DFT results

- O-deficient site (V_O) with 2 H added, close to the a-HfO2/a-InGaZn4O7 interface, within non-crystalline HfO2, 5.4 Å from interface no. 1: HSE06 (remark: one site in one model; the defect moves or rebonds away from this site; a lower structure may be missing; the passivant doesn't stay bonded at the defect; not checked against measurements) binding energy (positive if bound) relative to 2 separate atoms of interstitial H 4.7 Å into the amorphous HfO2, Fermi level at the VBM of amorphous InGaZn4O7 -1.98 eV, energy gained by binding 2 separate interstitial H atoms from 4.7 Å into a-HfO2 (positive if bound), EF at the middle of the a-InGaZn4O7 band gap -1.98 eV, dissociation energy into 2 separate interstitial H atoms 4.7 Å into amorphous HfO2 (positive if bound), Fermi level at the conduction band minimum of amorphous InGaZn4O7 -1.98 eV